{"formula": "amorphous SiO2 sandwiched between TiN(001) electrodes with 1.7 additional O atoms/nm²", "case": "Ti atom (bonded to 5 N at 2.06 to 2.17 Å and 1 H at 2.09 Å; bonded to the added H; in the electrode's outer plane) at interstitial H (2.0 Å into the amorphous SiO2 from the electrode's outer plane) in a stack", "xc": "LAK ΔSCF on r2SCAN geometries", "remark": "atoms' shifts narrowly missed their lab check; one small model of the interface", "Ti 2p core-level shift relative to the same atom in the defect-free structure [eV]": 0.20}
{"formula": "reaction MoO2Br2* + Si* → MoO2Br* + SiBr* on Si-terminated tetragonal MoSi2(112) precovered with 12.1 O per nm²", "case": "slab area 1.24 × 10⁻¹⁴ cm² per cell", "xc": "harmonic transition-state theory on optB88-vdW//rev-vdW-DF2", "remark": "the same calculation in rev-vdW-DF2 missed its lab check on clean surfaces' barriers; the surface itself rearranges; the layer has a lower arrangement that the search missed; the barrier may be too high, as the path starts above the reactants' lowest state; the saddle has no imaginary mode on a rigid slab; the layer rearranges into a higher form than its reference, and a lower one may exist; may include a further rebuilding of the surface", "log₁₀(k_−1/s⁻¹), reverse step, per site with θ = 1 for each reacting adsorbate, T = 300 °C": -18.2}
{"formula": "TaBr surface species on a TaSi2(10-12) slab with silicon termination", "xc": "r2SCAN+rVV10//rev-vdW-DF2", "remark": "the same calculation in rev-vdW-DF2 missed its lab check", "formation energy referenced to solid Ta and gas-phase HBr and H2 [eV]": -1.97}
{"formula": "diamond cubic Si", "case": "In_{Si}–O_{i}, charge 0, spin 1/2, about Cs symmetry, nucleus: In with 4 Si at 2.51 to 2.65 Å, part of the defect, 2.65 Å from the atom with the most spin", "xc": "HSE06", "site spin magnetisation (Voronoi-cell integration) [electrons]": 0.145, "p-orbital spin population in the atom's PAW sphere [electrons]": 0.170, "d-orbital spin population in the atom's PAW sphere [electrons]": 0.028}
{"formula": "S at the Σ5 (001) twist boundary in face-centred cubic Cu", "case": "solute at the Cu site with the most free volume, 1 atom per 0.64 nm²", "xc": "r2SCAN", "remark": "this method missed its lab check", "segregation energy ΔE_seg from a bulk Cu substitutional site (negative if bound) [eV]": -0.29}
{"formula": "rutile TiO2", "sg": "P42/mnm", "case": "W on Ti's site, charge +1, spin 1/2, about D2h symmetry, nucleus: O with 3 Ti at 1.94 to 1.97 Å, 4.62 Å from the atom with the most spin, mean of 4 alike", "xc": "r2SCAN on HSE06 geometries", "site spin magnetisation (Voronoi-cell integration) [electrons]": 0.001}
{"formula": "Ta-doped Σ9 (114)[1-10] symmetric tilt grain boundary in bcc Mo", "case": "areal solute density 1/0.84 nm⁻²", "xc": "RPBE", "remark": "the same calculation in r2SCAN missed its lab check", "minimum segregation energy over all sites, relative to a substitutional site in bulk Mo (negative if bound) [eV]": -0.39}
{"formula": "S at the Ir/TaN coincidence phase boundary, (111) plane of Ir against the Ta-terminated (0001) plane of WC-type TaN", "case": "solute coverage 1 atom per 1.02 nm², 16:13 coincidence cell, 13.9° rotation, TaN strained 2.7% and 2.7%", "xc": "r2SCAN", "remark": "not checked against measurements; an idealized interface, with no sites tried inside the TaN; the host has moments that may be an artifact; the conductor would break within itself first", "solute free-surface segregation energy, Ir fracture surface vs bulk Ir substitutional site (negative if favourable) [eV]": -5.05}
{"formula": "hydroxyl-terminated beta-Ga2O3 (010) surface carrying 5.8 OH/nm² at terminal sites and 5.8 OH/nm² at bridging sites", "case": "C atom (in C6H6N; bonded to H and 2 C; one of 5 alike) of the adsorbed product of the step OH* + aniline → NHPh* + H2O, adsorbate coverage of 0.73 per nm²", "xc": "HSE06 ΔSCF on r2SCAN+rVV10 geometries", "remark": "its lab check passed, but had no case like this; the product may have lower forms", "C 1s BE (vs. E_vac of the adsorbate-free surface, one-point calibration to experiment) [eV]": 288.77}
{"formula": "the gas-phase dissociative ionization e⁻ + BMe2(NMe3) → BMe2⁺ + NMe3 + 2 e⁻", "xc": "B2GP-PLYP-D3(BJ)//ωB97X-D3(BJ)", "remark": "not checked against measurements", "E_th (thermochemical, 0 K) [eV]": 6.99}
{"formula": "cubic NiAl", "sg": "Pm-3m, No. 221", "case": "biaxial tension, ε_xx = ε_yy, σ_zz = 0, z ⊥ (100)", "xc": "r2SCAN", "remark": "past the first instability in r2SCAN", "perpendicular strain ε_⊥ at an in-plane biaxial strain of 8% [%]": -7.1, "perpendicular strain ε_⊥ at an in-plane biaxial strain of 10% [%]": -7.9, "perpendicular strain ε_⊥ at an in-plane biaxial strain of 12% [%]": -8.7, "perpendicular strain ε_⊥ at an in-plane biaxial strain of 14% [%]": -9.2, "perpendicular strain ε_⊥ at an in-plane biaxial strain of 16% [%]": -9.7, "perpendicular strain ε_⊥ at an in-plane biaxial strain of 18% [%]": -10.1}
{"formula": "α-quartz SiO2", "sg": "P3221", "case": "Sb on Si's site, net spin 1 μB at charge 0 and 0 μB at charge -1, in a metastable form at charge 0", "xc": "HSE06 + one-dimensional multiphonon theory", "remark": "other routes probably dominate; such values missed their lab check badly, and real capture can be far faster", "hole capture cross section by direct multiphonon emission at 300 K for the defect in charge state -1 [cm²]": 2e-24, "hole capture cross section by direct multiphonon emission at 450 K for the defect in charge state -1 [cm²]": 1.4e-23, "hole capture coefficient C_p at 300 K by direct multiphonon capture, initial charge state -1 [cm³/s]": 1.1e-17, "thermal activation energy of σ_p near 300 K, hole capture by the defect in charge state -1 [eV]": 0.09}
{"formula": "amorphous InGaZnO_x (In/Ga/Zn molar ratio 2/1/2)", "case": "Zn atom (neighbours O at 1.92, 1.94, 2.01 and 2.04 Å; H at 1.75 Å; nearest metal Ga at 2.91 Å; 1.75 Å from the defect) at interstitial H (charge 0; as H on metal; nearest metals Zn at 1.7 Å, Zn at 1.8 Å, In at 2.9 Å, In at 3.3 Å and In at 3.5 Å)", "xc": "r2SCAN", "remark": "a learned potential made the glass; the structure isn't a minimum in HSE06; the isotropic part lacks core polarization; this form is never the stable one in HSE06", "isotropic ⁶⁷Zn hyperfine coupling constant [MHz]": -55.1, "principal ⁶⁷Zn hyperfine coupling constant of smallest magnitude [MHz]": -37.5, "⁶⁷Zn HFC tensor principal value of intermediate magnitude [MHz]": -52.1, "principal ⁶⁷Zn hyperfine coupling constant of largest magnitude [MHz]": -75.8}
{"formula": "molecular O2 at an interstitial site in a-In-Ga-O (In:Ga atomic ratio 1:2)", "case": "site next to a void, relaxing at q = 0 to triplet O2 with no O–metal bonds, Fermi level at the CBM, referenced to gas-phase O2", "xc": "DD-PBE0", "remark": "a learned potential made the glass; not checked against measurements, and a related check on crystals missed; without dispersion; one site in one model; includes a lasting rearrangement of the glass", "defect formation energy, q = -2 [eV]": -0.54}
{"formula": "the reaction Zn(C2H5)* → Zn* + C2H5* on Co(0001)", "xc": "rev-vdW-DF2", "remark": "this method puts whole depositions too far uphill", "reaction energy with each species adsorbed separately [eV]": -0.06}
{"formula": "aqueous cleavage of the Ti-N bond of Ti(NH2)3-NHTi(NH2)3 (a cluster model of a nitrogen-rich nitride of Ti) by H2O2 (keeping its O-O bond)", "case": "with 3 extra explicit water molecules and 1 M etchant, route where the new group first attaches to the metal", "xc": "r2SCAN-D4/SMD//B3LYP-D4", "remark": "this method missed its lab check; in ωB97M-V/SMD it lies below a neighboring minimum, so is no barrier from that side; includes the metal's uptake of water; the metal may hold too few waters; forms with a further bridge, which can be much lower, were left out", "free energy of TS1 (Ti–O formation with H transfer) relative to the isolated reactants at 25 °C [kJ mol⁻¹]": -368.3}
{"formula": "an O vacancy near the interface of amorphous SiO2 on amorphous InGaZnO4 (model 2)", "case": "6.6 Å into the amorphous InGaZnO4 from interface 1, at a site bonded to 3 Ga + 1 In, Fermi level at the VBM of amorphous InGaZnO4, against O2 molecules", "xc": "HISS", "remark": "one site in one model; a nearby site is lower; a lower state of another sort isn't counted; a lower structure may be missing; not checked against measurements", "formation energy (q = +2) [eV]": -0.50}
{"formula": "4H-SiC", "case": "H_{i}–O_{i}, 4H polytype, charge 0, spin 1/2, about C1 symmetry, nucleus: C with 4 Si at 1.87 to 1.90 Å, 4.57 Å from the atom with the most spin", "xc": "HSE06", "remark": "this charge is never the stable one", "isotropic HFCC for ¹³C [MHz]": 23.9, "anisotropic ¹³C HFC A_aniso (A∥ = A_iso + 2A_aniso) [MHz]": 1.20, "site spin magnetisation (Voronoi-cell integration) [electrons]": 0.014, "local s-channel spin population (PAW-sphere projection) [electrons]": 0.003, "p-orbital spin population in the atom's PAW sphere [electrons]": 0.006}
{"formula": "amorphous In-Zn oxide (In:Zn = 5:1)", "case": "In atom (with a share of the trapped electrons; neighbours O at 2.09, 2.10 and 2.13 Å; nearest metal Zn at 2.59 Å; 1.66 Å from the defect) at an O vacancy (charge 0; the missing O was bonded to 1 In and 2 Zn; nearest metals In at 1.7 Å, Zn at 1.7 Å, Zn at 2.6 Å, In at 3.5 Å and In at 3.6 Å)", "xc": "HSE06 on r2SCAN geometries", "remark": "such values missed their lab check, which had only other elements; a learned potential made the glass", "¹¹⁵In NMR quadrupolar coupling parameter C_Q [MHz]": -367, "asymmetry parameter of the nuclear quadrupole interaction": 0.31}
{"formula": "baddeleyite (ZrO2)", "case": "Os_{Zr}, net spin moment: 3 μB for charge +1, 2 μB for charge 0", "xc": "HSE06", "remark": "from an extrapolated curve; such barriers missed their lab check, and real ones can be far lower", "classical thermal barrier for electron capture from the 1D configuration-coordinate model, starting charge state +1 [eV]": 0.99}
{"formula": "C5H5* → cyclo[CCHCHCHCH]* + H* on Ni/Si-terminated NiSi(111)", "xc": "harmonic transition-state theory on RPBE//rev-vdW-DF2", "log10 of the forward rate constant in s⁻¹ at 200 °C": -4.1, "log10 of the forward rate constant in s⁻¹ at 300 °C": -1.0, "log10 of the forward rate constant in s⁻¹ at 400 °C": 1.1, "log₁₀(k_−1/s⁻¹), reverse step, per site with θ = 1 for each reacting adsorbate, T = 300 °C": -1.5}
{"formula": "gas-phase ion-pair formation e⁻ + Ir(acac)(C4H6) → Ir(C4H6)⁺ + acac⁻ + e⁻", "case": "acac: acetylacetonato, ligand: butadiene", "xc": "PBE0-D3(BJ)//ωB97X-D3(BJ)", "remark": "not checked against measurements", "E_th (thermochemical, 0 K) [eV]": 8.70}
{"formula": "gaseous CrOCl4", "case": "name: tetrachlorooxochromium", "xc": "ωB97M-V//ωB97X-D3(BJ)", "remark": "spin-contaminated", "contribution of chromium 3d atomic orbitals to the molecular orbital that loses an electron on vertical ionization [%]": 61, "contribution of chlorine 3p atomic orbitals to the molecular orbital that loses an electron on vertical ionization [%]": 35, "r_rms (ionized orbital, vertical ionization) [Å]": 1.4}
{"formula": "wurtzite AlN with Cr on 33.3% of the cation sites", "case": "stress-free, one quasi-random Al32Cr16N48 cell, uniform polarization reversal through the layered hexagonal structure", "xc": "HSE06 on r2SCAN+rVV10 geometries", "remark": "a structure has almost no gap, so the k-mesh may be too coarse; an electronic state is unsure", "theoretical band gap E_g (at the transition state) [eV]": 1.22}